Within HSE06 on r2SCAN geometries, a Zn atom (bonded to 4 O; 3.54 Å from the defect) at interstitial H (charge -1; as H on metal; nearest metals Zn at 1.6 Å, Ga at 1.7 Å, Zn at 3.0 Å, Zn at 3.2 Å and Ga at 3.3 Å) in amorphous InGaZnO4 (remark: such values missed their lab check; a learned potential made the glass; usually not the lowest form at this charge) is found to have a quadrupole coupling C_Q of ⁶⁷Zn of -18.7 MHz.